Relaxed structures from a DFT study of Mg substituting for Ru at the coincidence interface of RuAl(110) with Ti-terminated TiN(111)

They can include metastable forms and reference structures, such as a clean host or a free molecule. Learned potentials proposed many of the starting structures, and made any amorphous part.

A periodic cell (Al78MgN63Ru77Ti84), relaxed in r2SCAN with the first 68 atoms held:
303
Lattice="-2.9827 8.4365 0 -17.8964 -4.2182 0 0.049 0.2962 22.4024" pbc="T T T"
N -12.57 -0.913 18.349
N -15.535 -0.338 18.343
N -14.607 4.693 18.337
N -14.542 -3.151 18.364
N -17.485 -2.55 18.403
N -9.612 -1.518 18.416
N -18.515 0.248 18.357
N -7.617 0.705 18.439
N -10.617 1.309 18.4
N -13.598 1.882 18.378
N -16.556 2.457 18.387
N -19.497 3.048 18.406
N -8.658 3.514 18.415
N -11.647 4.104 18.364
N -3.623 5.074 18.389
N -6.622 5.694 18.447
N -4.571 7.875 18.431
N -4.587 0.071 18.464
N -2.596 2.283 18.455
N -5.631 2.909 18.454
N -9.627 6.313 18.472
Ti -12.896 -2.577 19.523
Ti -15.791 -1.997 19.533
Ti -11.995 2.434 19.497
Ti -0.883 2.808 19.515
Ti -14.958 3.036 19.514
Ti -12.997 5.222 19.54
Ti -4.922 6.165 19.546
Ti -7.98 -0.923 19.558
Ti -10.929 -0.317 19.562
Ti -13.887 0.222 19.587
Ti -2.849 0.608 19.623
Ti -16.855 0.752 19.596
Ti -5.904 1.201 19.615
Ti -8.972 1.828 19.593
Ti -3.946 3.429 19.582
Ti -17.883 3.623 19.553
Ti -7.011 4.033 19.61
Ti -10.038 4.619 19.611
Ti -1.94 5.539 19.564
Ti -7.95 6.827 19.589
Ti -2.895 8.449 19.572
Ru -15.34 4.634 21.64
Ru -18.453 4.808 21.649
Ru -12.335 0.42 21.672
Ru -9.36 0.365 21.673
Ru -15.378 0.53 21.69
Ru -18.414 0.641 21.697
Ru -0.652 0.641 21.748
Ru -12.19 4.625 21.726
Ru -3.452 4.836 21.716
Ru -6.486 0.363 21.788
Ru -9.165 4.659 21.817
Ru -6.302 4.822 21.774
Al -10.859 -1.746 21.929
Al -13.932 -1.593 21.899
Al -17.003 -1.483 21.92
Ru -3.638 0.549 21.852
Al -13.752 2.548 21.922
Al -10.732 2.527 21.921
Al -16.845 2.63 21.941
Al -7.798 2.546 21.99
Al -4.996 2.647 22.024
Al -2.088 2.718 21.974
Al -19.919 2.755 21.967
Al -10.791 6.669 22.092
Al -4.99 6.977 22.1
Al -7.888 6.814 22.215
Al -16.956 -3.954 1.524
Ru -15.445 -1.882 1.531
Ru -12.42 -1.934 1.524
Al -16.936 0.243 1.51
Al -13.909 0.185 1.491
Al -10.906 0.156 1.507
Ru -15.395 2.305 1.539
Al -16.902 4.431 1.464
Al -13.888 4.379 1.503
Ru -9.429 -1.964 1.602
Ru -18.442 -1.839 1.584
Al -7.96 0.174 1.599
Al -2.045 0.272 1.613
Ru -12.385 2.271 1.554
Ru -9.415 2.277 1.599
Ru -6.468 2.315 1.642
Ru -18.424 2.354 1.562
Ru -3.513 2.362 1.633
Al -10.887 4.364 1.598
Al -4.965 4.454 1.627
Al -2.031 4.482 1.551
Ru -3.51 6.595 1.635
Al -5.037 0.221 1.653
Al -7.905 4.406 1.664
Ru -9.444 6.49 1.732
Ru -6.462 6.566 1.739
Al -13.913 -1.901 3.639
Ru -15.421 0.203 3.605
Ru -12.415 0.195 3.612
Ru -18.368 4.433 3.585
Ru -15.409 4.415 3.616
Al -16.919 -1.898 3.678
Al -10.936 -1.917 3.681
Ru -18.419 0.218 3.652
Ru -9.442 0.192 3.673
Ru -6.483 0.202 3.743
Ru -3.529 0.22 3.705
Ru -0.513 0.227 3.678
Al -19.893 2.332 3.726
Al -16.909 2.308 3.661
Al -13.918 2.303 3.657
Al -10.925 2.303 3.701
Al -2.01 2.326 3.744
Ru -12.431 4.403 3.665
Ru -9.446 4.408 3.733
Ru -6.457 4.434 3.75
Ru -3.485 4.446 3.719
Al -7.953 2.313 3.761
Al -4.989 2.332 3.774
Al -10.956 6.521 3.779
Al -7.968 6.529 3.834
Al -4.961 6.549 3.814
Al -19.782 4.419 5.631
Ru -15.392 -1.913 5.747
Al -16.913 0.181 5.711
Al -13.923 0.207 5.673
Al -10.928 0.219 5.733
Al -2.076 0.209 5.707
Al -16.908 4.415 5.731
Ru -12.421 -1.898 5.764
Ru -9.46 -1.886 5.835
Al -7.963 0.224 5.832
Ru -18.391 2.292 5.804
Ru -15.425 2.312 5.762
Ru -12.441 2.331 5.774
Ru -9.461 2.339 5.841
Al -13.936 4.43 5.755
Al -10.964 4.44 5.808
Al -1.992 4.409 5.808
Ru -18.388 -1.981 5.868
Al -4.978 0.213 5.863
Ru -6.476 2.327 5.894
Ru -3.498 2.313 5.868
Al -7.973 4.437 5.851
Al -4.975 4.438 5.855
Ru -6.476 6.537 5.898
Ru -9.471 6.55 5.899
Ru -3.469 6.591 5.932
Al -13.885 -1.904 7.827
Ru -15.395 0.222 7.789
Ru -12.437 0.254 7.775
Al -13.969 2.362 7.849
Al -10.949 -1.87 7.908
Al -16.74 -1.849 7.876
Ru -18.348 0.099 7.889
Mg -0.435 0.161 7.893
Ru -9.469 0.262 7.909
Al -16.923 2.293 7.892
Al -11 2.378 7.91
Ru -18.468 4.385 7.898
Ru -15.444 4.435 7.873
Ru -12.475 4.469 7.914
Ru -6.464 0.239 7.992
Ru -3.377 0.179 7.988
Al -19.762 2.142 7.979
Al -8.011 2.343 8.004
Al -4.959 2.303 8.023
Al -2.061 2.368 7.962
Ru -6.514 4.396 7.979
Ru -3.491 4.42 7.963
Ru -9.506 4.469 7.955
Al -5.056 6.407 8.014
Al -7.973 6.55 8.017
Al -10.974 6.588 8.002
Al -13.926 0.23 9.709
Al -11.044 0.362 9.816
Al -16.839 0.031 9.85
Al -1.924 4.277 9.94
Al -16.843 4.376 9.895
Al -14.038 4.491 9.922
Al -4.902 0.197 10.019
Al -7.994 0.346 9.984
Al -5.001 4.4 9.99
Al -11.102 4.513 9.992
Al -8.102 4.479 9.998
Ru -18.228 -2.124 10.095
Ru -15.202 -1.946 10.06
Ru -12.368 -1.768 10.124
Al -1.925 0.055 10.117
Ru -15.528 2.216 10.147
Ru -12.665 2.383 10.101
Al -19.627 4.288 10.102
Ru -9.49 -1.762 10.242
Ru -18.365 2.138 10.184
Ru -9.653 2.405 10.187
Ru -3.419 6.421 10.19
Ru -6.469 6.487 10.229
Ru -9.498 6.623 10.245
Ru -3.378 2.243 10.264
Ru -6.503 2.396 10.275
Ti -12.948 -2.583 12.303
Ti -16.003 -1.998 12.296
Ti -13.885 0.23 12.329
Ti -11.797 2.437 12.308
Ti -1.038 2.82 12.292
Ti -14.819 3.025 12.305
Ti -12.865 5.228 12.32
Ti -2.002 5.746 12.331
Ti -4.985 6.306 12.328
Ti -7.958 6.83 12.338
Ti -7.925 -1.066 12.355
Ti -10.872 -0.456 12.356
Ti -3.076 0.615 12.424
Ti -16.903 0.913 12.382
Ti -5.961 1.193 12.395
Ti -8.837 1.833 12.374
Ti -3.955 3.421 12.379
Ti -17.888 3.641 12.364
Ti -6.878 4.02 12.403
Ti -9.844 4.621 12.419
Ti -3.075 8.471 12.424
N -12.208 0.742 13.443
N -16.264 -3.661 13.481
N -11.236 -2.084 13.476
N -14.268 -1.45 13.452
N -17.265 -0.812 13.463
N -9.242 0.136 13.498
N -1.377 1.181 13.517
N -15.206 1.365 13.475
N -18.22 1.985 13.526
N -13.177 3.541 13.501
N -2.332 4.007 13.496
N -16.203 4.15 13.467
N -5.282 4.598 13.532
N -8.24 5.171 13.54
N -11.221 5.746 13.516
N -6.287 -0.471 13.57
N -4.319 1.773 13.562
N -7.23 2.363 13.58
N -10.188 2.951 13.551
N -3.326 6.808 13.561
N -6.306 7.389 13.582
Ti -14.588 -3.132 14.65
Ti -17.567 -2.512 14.682
Ti -9.574 -1.545 14.702
Ti -12.572 -0.93 14.675
Ti -15.571 -0.32 14.67
Ti -18.57 0.3 14.687
Ti -7.614 0.675 14.744
Ti -10.568 1.275 14.691
Ti -13.541 1.862 14.658
Ti -2.638 2.302 14.724
Ti -16.532 2.493 14.684
Ti -19.529 3.113 14.711
Ti -11.565 4.093 14.726
Ti -14.567 4.7 14.674
Ti -3.639 5.135 14.715
Ti -6.615 5.707 14.729
Ti -9.579 6.295 14.735
Ti -4.647 0.085 14.782
Ti -5.606 2.895 14.763
Ti -8.572 3.498 14.767
Ti -4.634 7.932 14.758
N -12.905 -2.605 15.909
N -15.885 -2.002 15.923
N -10.921 -0.391 15.935
N -13.902 0.207 15.911
N -16.881 0.807 15.927
N -11.911 2.414 15.935
N -14.893 3.014 15.918
N -17.875 3.626 15.934
N -12.909 5.235 15.937
N -7.934 -0.99 15.982
N -2.972 0.626 15.998
N -5.951 1.225 16.011
N -8.928 1.82 15.979
N -0.976 2.826 15.953
N -3.963 3.433 15.984
N -6.945 4.042 16.003
N -9.926 4.641 15.982
N -1.97 5.636 15.956
N -4.956 6.248 15.989
N -7.936 6.848 16.009
N -2.965 8.455 15.963
Ti -14.213 -1.464 17.146
Ti -13.265 3.557 17.15
Ti -11.241 -2.057 17.171
Ti -17.206 -0.874 17.168
Ti -6.283 -0.45 17.243
Ti -9.281 0.164 17.215
Ti -12.26 0.759 17.183
Ti -1.291 1.141 17.229
Ti -15.222 1.345 17.19
Ti -18.197 1.921 17.197
Ti -7.27 2.355 17.241
Ti -10.272 2.962 17.191
Ti -2.312 3.942 17.206
Ti -16.231 4.162 17.158
Ti -5.304 4.565 17.238
Ti -19.195 4.76 17.194
Ti -11.268 5.78 17.225
Ti -3.27 6.755 17.216
Ti -6.265 7.378 17.249
Ti -4.267 1.755 17.274
Ti -8.297 5.193 17.26

A periodic cell (Al78MgN63Ru77Ti84), relaxed in r2SCAN with the first 68 atoms held:
303
Lattice="-2.9827 8.4365 0 -17.8964 -4.2182 0 0.049 0.2962 22.4024" pbc="T T T"
N -12.57 -0.913 18.349
N -15.535 -0.338 18.343
N -14.607 4.693 18.337
N -14.542 -3.151 18.364
N -17.485 -2.55 18.403
N -9.612 -1.518 18.416
N -18.515 0.248 18.357
N -7.617 0.705 18.439
N -10.617 1.309 18.4
N -13.598 1.882 18.378
N -16.556 2.457 18.387
N -19.497 3.048 18.406
N -8.658 3.514 18.415
N -11.647 4.104 18.364
N -3.623 5.074 18.389
N -6.622 5.694 18.447
N -4.571 7.875 18.431
N -4.587 0.071 18.464
N -2.596 2.283 18.455
N -5.631 2.909 18.454
N -9.627 6.313 18.472
Ti -12.896 -2.577 19.523
Ti -15.791 -1.997 19.533
Ti -11.995 2.434 19.497
Ti -0.883 2.808 19.515
Ti -14.958 3.036 19.514
Ti -12.997 5.222 19.54
Ti -4.922 6.165 19.546
Ti -7.98 -0.923 19.558
Ti -10.929 -0.317 19.562
Ti -13.887 0.222 19.587
Ti -2.849 0.608 19.623
Ti -16.855 0.752 19.596
Ti -5.904 1.201 19.615
Ti -8.972 1.828 19.593
Ti -3.946 3.429 19.582
Ti -17.883 3.623 19.553
Ti -7.011 4.033 19.61
Ti -10.038 4.619 19.611
Ti -1.94 5.539 19.564
Ti -7.95 6.827 19.589
Ti -2.895 8.449 19.572
Ru -15.34 4.634 21.64
Ru -18.453 4.808 21.649
Ru -12.335 0.42 21.672
Ru -9.36 0.365 21.673
Ru -15.378 0.53 21.69
Ru -18.414 0.641 21.697
Ru -0.652 0.641 21.748
Ru -12.19 4.625 21.726
Ru -3.452 4.836 21.716
Ru -6.486 0.363 21.788
Ru -9.165 4.659 21.817
Ru -6.302 4.822 21.774
Al -10.859 -1.746 21.929
Al -13.932 -1.593 21.899
Al -17.003 -1.483 21.92
Ru -3.638 0.549 21.852
Al -13.752 2.548 21.922
Al -10.732 2.527 21.921
Al -16.845 2.63 21.941
Al -7.798 2.546 21.99
Al -4.996 2.647 22.024
Al -2.088 2.718 21.974
Al -19.919 2.755 21.967
Al -10.791 6.669 22.092
Al -4.99 6.977 22.1
Al -7.888 6.814 22.215
Al -16.954 -3.952 1.532
Ru -15.444 -1.881 1.53
Ru -12.42 -1.936 1.522
Al -16.931 0.245 1.507
Al -13.905 0.186 1.492
Al -10.902 0.155 1.505
Ru -15.393 2.305 1.534
Ru -12.375 2.27 1.546
Al -16.913 4.434 1.484
Al -13.882 4.379 1.499
Al -2.029 4.484 1.543
Ru -9.424 -1.962 1.599
Ru -18.441 -1.84 1.584
Al -7.951 0.174 1.601
Al -2.042 0.269 1.624
Ru -9.409 2.277 1.597
Ru -6.459 2.312 1.644
Ru -18.423 2.361 1.552
Ru -3.508 2.356 1.631
Al -10.877 4.365 1.594
Al -4.963 4.454 1.623
Ru -3.507 6.601 1.632
Al -5.013 0.22 1.675
Al -7.898 4.405 1.66
Ru -9.437 6.494 1.732
Ru -6.461 6.567 1.733
Al -13.914 -1.907 3.639
Ru -18.414 0.219 3.644
Ru -15.414 0.203 3.606
Ru -12.406 0.189 3.609
Al -16.911 2.319 3.639
Al -13.89 2.301 3.628
Ru -18.397 4.442 3.624
Ru -15.401 4.415 3.607
Al -16.914 -1.891 3.678
Al -10.926 -1.917 3.677
Ru -9.434 0.193 3.671
Ru -6.468 0.205 3.746
Ru -0.506 0.236 3.694
Al -19.888 2.339 3.701
Al -10.914 2.304 3.699
Al -2.005 2.332 3.741
Ru -12.415 4.406 3.656
Ru -9.432 4.413 3.731
Ru -3.479 4.446 3.71
Ru -3.491 0.228 3.751
Al -7.947 2.312 3.758
Al -4.973 2.328 3.779
Ru -6.452 4.431 3.75
Al -10.944 6.525 3.774
Al -7.95 6.539 3.833
Al -4.974 6.553 3.782
Al -16.913 0.2 5.71
Al -13.908 0.196 5.672
Al -10.918 0.22 5.73
Ru -15.383 2.31 5.702
Al -16.89 4.414 5.718
Al -13.911 4.435 5.736
Ru -18.384 -1.913 5.82
Ru -15.397 -1.919 5.752
Ru -12.409 -1.901 5.757
Ru -9.444 -1.884 5.83
Al -7.958 0.224 5.824
Al -1.981 0.212 5.835
Ru -18.389 2.306 5.767
Ru -12.428 2.329 5.767
Ru -9.444 2.341 5.843
Al -19.869 4.415 5.774
Al -10.946 4.44 5.8
Al -1.974 4.417 5.804
Ru -3.49 6.525 5.816
Al -4.967 0.218 5.87
Ru -6.468 2.328 5.891
Ru -3.473 2.315 5.881
Al -7.958 4.442 5.856
Al -4.968 4.42 5.852
Ru -6.455 6.542 5.9
Ru -9.456 6.553 5.894
Al -16.817 2.294 7.726
Al -13.864 -1.919 7.823
Ru -15.401 0.159 7.77
Ru -12.426 0.247 7.778
Al -19.918 2.278 7.815
Al -13.97 2.326 7.826
Ru -15.394 4.43 7.85
Al -16.847 -1.969 7.881
Al -10.922 -1.86 7.898
Ru -18.354 0.197 7.943
Ru -0.454 0.164 7.928
Ru -9.456 0.276 7.908
Al -10.993 2.378 7.907
Ru -18.347 4.356 7.904
Ru -12.455 4.461 7.9
Ru -6.473 0.244 7.98
Ru -3.447 0.189 7.987
Al -4.965 2.312 8.016
Al -1.94 2.276 7.978
Al -7.985 2.373 8.008
Ru -6.472 4.447 7.976
Ru -3.454 4.395 7.954
Ru -9.491 4.474 7.956
Al -4.93 6.509 7.995
Al -10.965 6.588 7.998
Al -7.965 6.559 8.013
Al -13.928 0.204 9.694
Al -11.025 0.382 9.816
Al -16.696 -0.067 9.852
Al -19.809 4.427 9.925
Al -16.715 4.454 9.901
Al -13.992 4.506 9.907
Al -1.828 0.101 10.005
Al -4.941 0.177 10.012
Al -7.977 0.361 9.984
Mg -18.333 2.129 10.022
Al -2.028 4.193 9.989
Al -4.967 4.424 9.976
Al -11.106 4.509 9.988
Al -8.073 4.496 9.987
Ru -15.162 -2.015 10.075
Ru -12.324 -1.752 10.127
Ru -15.627 2.2 10.118
Ru -12.707 2.368 10.098
Ru -18.226 -1.974 10.17
Ru -9.467 -1.752 10.237
Ru -9.653 2.422 10.187
Ru -3.31 6.418 10.23
Ru -6.427 6.517 10.22
Ru -9.486 6.614 10.239
Ru -3.434 2.183 10.272
Ru -6.488 2.42 10.273
Ti -12.954 -2.566 12.31
Ti -16.009 -1.981 12.299
Ti -13.894 0.231 12.321
Ti -11.809 2.437 12.3
Ti -14.838 3.027 12.294
Ti -12.874 5.229 12.321
Ti -4.986 6.304 12.319
Ti -7.952 6.827 12.33
Ti -7.927 -1.066 12.35
Ti -10.878 -0.454 12.357
Ti -3.061 0.611 12.386
Ti -16.91 0.875 12.393
Ti -5.954 1.193 12.392
Ti -8.841 1.832 12.374
Ti -1.047 2.836 12.376
Ti -3.97 3.42 12.373
Ti -17.885 3.679 12.377
Ti -6.878 4.016 12.399
Ti -9.847 4.621 12.414
Ti -2.041 5.707 12.427
Ti -3.06 8.471 12.415
N -12.214 0.745 13.441
N -16.266 -3.651 13.477
N -11.24 -2.081 13.48
N -14.27 -1.442 13.459
N -17.265 -0.82 13.504
N -9.243 0.136 13.496
N -1.375 1.168 13.527
N -15.225 1.364 13.469
N -18.219 1.988 13.501
N -10.195 2.951 13.546
N -13.189 3.544 13.492
N -2.356 4.001 13.533
N -16.215 4.157 13.459
N -5.288 4.597 13.535
N -8.242 5.17 13.536
N -11.224 5.745 13.513
N -6.284 -0.472 13.564
N -4.314 1.764 13.561
N -7.233 2.36 13.575
N -3.327 6.805 13.573
N -6.303 7.386 13.576
Ti -14.586 -3.124 14.656
Ti -17.562 -2.524 14.697
Ti -9.575 -1.544 14.701
Ti -12.573 -0.924 14.679
Ti -15.569 -0.318 14.679
Ti -18.569 0.316 14.716
Ti -7.615 0.674 14.742
Ti -10.57 1.277 14.689
Ti -13.546 1.865 14.653
Ti -2.647 2.296 14.731
Ti -16.551 2.492 14.676
Ti -19.52 3.111 14.71
Ti -11.571 4.093 14.723
Ti -14.578 4.7 14.673
Ti -3.659 5.126 14.737
Ti -6.622 5.706 14.727
Ti -9.58 6.294 14.731
Ti -4.645 0.081 14.772
Ti -5.615 2.889 14.764
Ti -8.576 3.497 14.764
Ti -4.633 7.929 14.756
N -12.906 -2.602 15.911
N -15.885 -2.001 15.928
N -10.922 -0.39 15.934
N -13.902 0.21 15.912
N -16.881 0.811 15.933
N -11.915 2.415 15.931
N -14.898 3.014 15.914
N -17.875 3.627 15.935
N -12.912 5.234 15.934
N -7.935 -0.991 15.979
N -2.974 0.622 15.997
N -5.951 1.222 16.008
N -8.93 1.819 15.977
N -0.979 2.823 15.96
N -3.969 3.427 15.99
N -6.947 4.041 16.001
N -9.929 4.64 15.979
N -1.973 5.638 15.966
N -4.964 6.248 15.994
N -7.938 6.847 16.006
N -2.966 8.45 15.966
Ti -14.213 -1.464 17.149
Ti -11.242 -2.057 17.17
Ti -17.207 -0.874 17.171
Ti -6.284 -0.451 17.24
Ti -9.283 0.164 17.213
Ti -12.262 0.761 17.182
Ti -1.293 1.14 17.233
Ti -15.223 1.348 17.189
Ti -18.197 1.923 17.204
Ti -7.273 2.355 17.241
Ti -10.274 2.962 17.19
Ti -13.266 3.558 17.15
Ti -2.314 3.941 17.213
Ti -16.23 4.162 17.159
Ti -5.306 4.564 17.241
Ti -19.195 4.759 17.196
Ti -11.268 5.78 17.224
Ti -3.268 6.755 17.216
Ti -6.266 7.376 17.248
Ti -4.27 1.753 17.274
Ti -8.298 5.192 17.258

A periodic cell (Al78MgN63Ru77Ti84), relaxed in r2SCAN with the first 68 atoms held:
303
Lattice="-2.9827 8.4365 0 -17.8964 -4.2182 0 0.049 0.2962 22.4024" pbc="T T T"
N -12.57 -0.913 18.349
N -15.535 -0.338 18.343
N -14.607 4.693 18.337
N -14.542 -3.151 18.364
N -17.485 -2.55 18.403
N -9.612 -1.518 18.416
N -18.515 0.248 18.357
N -7.617 0.705 18.439
N -10.617 1.309 18.4
N -13.598 1.882 18.378
N -16.556 2.457 18.387
N -19.497 3.048 18.406
N -8.658 3.514 18.415
N -11.647 4.104 18.364
N -3.623 5.074 18.389
N -6.622 5.694 18.447
N -4.571 7.875 18.431
N -4.587 0.071 18.464
N -2.596 2.283 18.455
N -5.631 2.909 18.454
N -9.627 6.313 18.472
Ti -12.896 -2.577 19.523
Ti -15.791 -1.997 19.533
Ti -11.995 2.434 19.497
Ti -0.883 2.808 19.515
Ti -14.958 3.036 19.514
Ti -12.997 5.222 19.54
Ti -4.922 6.165 19.546
Ti -7.98 -0.923 19.558
Ti -10.929 -0.317 19.562
Ti -13.887 0.222 19.587
Ti -2.849 0.608 19.623
Ti -16.855 0.752 19.596
Ti -5.904 1.201 19.615
Ti -8.972 1.828 19.593
Ti -3.946 3.429 19.582
Ti -17.883 3.623 19.553
Ti -7.011 4.033 19.61
Ti -10.038 4.619 19.611
Ti -1.94 5.539 19.564
Ti -7.95 6.827 19.589
Ti -2.895 8.449 19.572
Ru -15.34 4.634 21.64
Ru -18.453 4.808 21.649
Ru -12.335 0.42 21.672
Ru -9.36 0.365 21.673
Ru -15.378 0.53 21.69
Ru -18.414 0.641 21.697
Ru -0.652 0.641 21.748
Ru -12.19 4.625 21.726
Ru -3.452 4.836 21.716
Ru -6.486 0.363 21.788
Ru -9.165 4.659 21.817
Ru -6.302 4.822 21.774
Al -10.859 -1.746 21.929
Al -13.932 -1.593 21.899
Al -17.003 -1.483 21.92
Ru -3.638 0.549 21.852
Al -13.752 2.548 21.922
Al -10.732 2.527 21.921
Al -16.845 2.63 21.941
Al -7.798 2.546 21.99
Al -4.996 2.647 22.024
Al -2.088 2.718 21.974
Al -19.919 2.755 21.967
Al -10.791 6.669 22.092
Al -4.99 6.977 22.1
Al -7.888 6.814 22.215
Al -16.955 -3.958 1.538
Ru -15.444 -1.887 1.53
Ru -12.425 -1.94 1.524
Al -16.92 0.239 1.485
Al -13.908 0.183 1.489
Al -10.909 0.151 1.506
Ru -15.395 2.305 1.538
Al -16.917 4.429 1.488
Al -13.888 4.377 1.501
Al -2.033 4.478 1.536
Ru -9.428 -1.967 1.6
Ru -18.442 -1.853 1.589
Al -7.956 0.171 1.601
Al -2.046 0.264 1.633
Ru -12.385 2.267 1.554
Ru -9.417 2.271 1.596
Ru -6.463 2.307 1.644
Ru -3.51 2.348 1.631
Ru -18.424 2.356 1.559
Al -10.887 4.361 1.596
Al -7.914 4.4 1.64
Al -4.966 4.451 1.614
Ru -3.507 6.597 1.636
Al -5.012 0.217 1.683
Ru -9.443 6.49 1.732
Ru -6.462 6.57 1.742
Al -13.926 -1.916 3.642
Ru -18.385 0.212 3.601
Ru -15.417 0.198 3.602
Ru -12.422 0.185 3.611
Ru -18.402 4.423 3.632
Ru -15.409 4.411 3.616
Al -16.91 -1.912 3.678
Al -10.937 -1.923 3.676
Ru -9.447 0.183 3.67
Ru -6.476 0.2 3.746
Ru -0.51 0.22 3.7
Al -19.894 2.32 3.726
Al -16.905 2.316 3.655
Al -13.917 2.297 3.655
Al -10.926 2.296 3.701
Al -2.01 2.323 3.748
Ru -12.43 4.396 3.663
Ru -9.446 4.405 3.727
Ru -6.488 4.426 3.709
Ru -3.489 4.436 3.695
Ru -3.491 0.224 3.766
Al -7.962 2.3 3.756
Al -4.976 2.322 3.789
Al -10.955 6.517 3.777
Al -7.964 6.542 3.834
Al -4.965 6.543 3.814
Al -16.919 0.176 5.7
Al -13.933 0.193 5.678
Al -10.938 0.212 5.727
Al -16.898 4.407 5.729
Al -13.931 4.418 5.749
Al -5.057 4.419 5.726
Al -1.897 4.404 5.655
Ru -18.379 -1.945 5.818
Ru -15.405 -1.931 5.761
Ru -12.424 -1.908 5.757
Ru -9.466 -1.897 5.829
Al -7.973 0.212 5.818
Ru -18.38 2.285 5.797
Ru -15.424 2.298 5.759
Ru -12.445 2.321 5.772
Ru -9.464 2.331 5.842
Al -19.87 4.384 5.778
Al -10.959 4.432 5.807
Al -7.97 4.432 5.848
Al -4.978 0.223 5.878
Al -1.987 0.19 5.855
Ru -6.487 2.318 5.885
Ru -3.469 6.446 5.922
Ru -9.471 6.542 5.896
Ru -6.476 6.538 5.9
Ru -3.475 2.375 5.958
Al -13.873 -1.908 7.832
Ru -15.439 0.162 7.78
Ru -12.451 0.24 7.775
Al -13.986 2.321 7.846
Al -16.863 -1.98 7.891
Al -10.947 -1.883 7.903
Ru -18.455 0.119 7.891
Ru -0.433 0.086 7.942
Ru -9.484 0.253 7.893
Al -16.912 2.277 7.89
Al -11.001 2.365 7.906
Ru -18.342 4.409 7.886
Ru -15.415 4.421 7.865
Ru -12.469 4.446 7.91
Mg -3.457 4.373 7.941
Ru -6.517 0.184 7.987
Ru -3.481 0.221 8.012
Al -1.841 2.129 8
Al -5.092 2.2 8.032
Al -19.737 2.346 7.957
Al -7.998 2.345 7.998
Ru -6.423 4.423 7.968
Ru -9.49 4.454 7.959
Al -10.995 6.548 7.996
Al -7.974 6.542 8.016
Al -5.059 6.592 8.007
Al -13.948 0.208 9.7
Al -16.851 0.039 9.814
Al -11.042 0.353 9.81
Al -16.817 4.385 9.901
Al -14.03 4.473 9.919
Al -1.819 0.037 10.014
Al -4.964 0.188 10.028
Al -8.033 0.319 9.976
Al -19.726 4.302 9.951
Al -11.107 4.489 9.991
Al -8.072 4.469 9.992
Ru -15.208 -1.959 10.063
Ru -12.36 -1.776 10.123
Ru -15.532 2.196 10.145
Ru -12.67 2.358 10.095
Al -1.778 4.243 10.094
Al -5.152 4.401 10.107
Ru -18.196 -2.084 10.185
Ru -9.497 -1.785 10.237
Ru -18.376 2.207 10.19
Ru -9.652 2.397 10.18
Ru -3.425 6.274 10.161
Ru -6.479 6.528 10.227
Ru -9.511 6.588 10.246
Ru -3.368 2.231 10.259
Ru -6.525 2.347 10.26
Ti -12.954 -2.579 12.303
Ti -16.003 -1.99 12.292
Ti -13.888 0.234 12.325
Ti -11.799 2.439 12.303
Ti -14.827 3.022 12.304
Ti -17.897 3.634 12.339
Ti -12.869 5.231 12.319
Ti -4.984 6.303 12.328
Ti -7.953 6.845 12.337
Ti -7.923 -1.064 12.356
Ti -10.873 -0.45 12.355
Ti -3.06 0.633 12.358
Ti -16.92 0.892 12.365
Ti -5.957 1.209 12.408
Ti -8.837 1.841 12.373
Ti -1.029 2.82 12.384
Ti -3.94 3.454 12.371
Ti -6.885 4.039 12.433
Ti -9.845 4.627 12.412
Ti -1.995 5.732 12.375
Ti -3.056 8.467 12.402
N -12.21 0.745 13.441
N -16.261 -3.661 13.465
N -11.238 -2.081 13.474
N -14.268 -1.447 13.453
N -17.259 -0.817 13.493
N -9.241 0.141 13.495
N -1.369 1.165 13.519
N -15.217 1.363 13.468
N -4.308 1.78 13.548
N -18.212 1.984 13.529
N -10.19 2.956 13.548
N -13.18 3.542 13.496
N -2.331 4.012 13.527
N -16.206 4.149 13.46
N -5.28 4.605 13.541
N -8.243 5.181 13.541
N -11.22 5.749 13.514
N -6.285 -0.462 13.565
N -7.23 2.368 13.583
N -3.325 6.81 13.553
N -6.301 7.405 13.569
Ti -14.587 -3.133 14.645
Ti -17.557 -2.521 14.696
Ti -9.574 -1.541 14.7
Ti -12.572 -0.928 14.674
Ti -15.572 -0.319 14.669
Ti -18.565 0.304 14.713
Ti -7.614 0.681 14.744
Ti -10.568 1.277 14.689
Ti -13.541 1.864 14.656
Ti -2.646 2.299 14.725
Ti -16.533 2.494 14.677
Ti -19.526 3.116 14.712
Ti -11.567 4.096 14.723
Ti -14.566 4.702 14.671
Ti -3.642 5.135 14.721
Ti -6.615 5.714 14.734
Ti -9.575 6.3 14.733
Ti -4.632 7.934 14.748
Ti -4.64 0.091 14.771
Ti -5.606 2.902 14.765
Ti -8.572 3.502 14.768
N -12.905 -2.604 15.907
N -15.881 -2.002 15.925
N -10.921 -0.389 15.934
N -13.901 0.208 15.91
N -16.878 0.809 15.93
N -11.912 2.416 15.933
N -14.893 3.015 15.915
N -17.873 3.627 15.933
N -12.909 5.237 15.935
N -7.935 -0.988 15.98
N -2.972 0.626 15.994
N -5.948 1.227 16.008
N -8.93 1.822 15.979
N -0.976 2.822 15.959
N -3.962 3.432 15.986
N -6.945 4.046 16.003
N -9.927 4.644 15.981
N -1.969 5.64 15.962
N -4.957 6.252 15.991
N -7.935 6.853 16.006
N -2.964 8.451 15.963
Ti -14.212 -1.465 17.145
Ti -13.266 3.558 17.149
Ti -11.24 -2.057 17.17
Ti -17.204 -0.875 17.172
Ti -6.283 -0.449 17.242
Ti -9.281 0.165 17.214
Ti -12.26 0.76 17.183
Ti -1.291 1.141 17.23
Ti -15.221 1.346 17.189
Ti -18.195 1.923 17.2
Ti -7.27 2.357 17.241
Ti -10.273 2.963 17.19
Ti -2.312 3.942 17.211
Ti -16.23 4.163 17.156
Ti -5.304 4.566 17.24
Ti -19.193 4.759 17.194
Ti -11.268 5.781 17.224
Ti -3.269 6.756 17.216
Ti -6.266 7.379 17.247
Ti -4.268 1.755 17.274
Ti -8.297 5.195 17.26
